Compound  Symmetry  Functional  Mixing energy relative to In3NP2 and Al3NP2 in the Pm structure [meV/atom]
Al5InN2P4  Pm  r2SCAN  15.81